bare θ-TaN(0001), ending in Ta, surface Ta atom (bonded to 3 N, and to 2 C and O of the adsorbate; level with the adsorbate-free surface's top heavy atom; one of 2 alike) beside reacted hexafluoroacetylacetone (enol) (split into C5HF6O2 (on Ta) and H (on Ta)), coverage 1.12 per nm² by RPBE ΔSCF on r²SCAN+rVV10 geometries (remark: its lab check passed, but had no case like this; the surface is metastable, as it has a lower form; its calibration, in a metal, may not carry over; other products may be lower) => core-level Ta 4f7/2 binding energy (from the Fermi level, calibrated to one measured line) 22.86 eV
clean Ta(110) surface, surface Ta atom (bonded to 10 Ta, and to O of the adsorbate; 0.1 Å above the adsorbate-free surface's top heavy atom; one of 7 alike) beside reacted RuO4 (split into ORu (on Ta) and 3 × O (on Ta)), coverage 0.81 per nm² by PBEsol ΔSCF on r²SCAN+rVV10 geometries (remark: its lab check passed, but had no case like this; other products may be lower) => core-level Ta 4f7/2 binding energy (from the Fermi level, calibrated to one measured line) 22.25 eV, core-level Ta 4f7/2 binding-energy shift (relative to the substrate's own line) 0.69 eV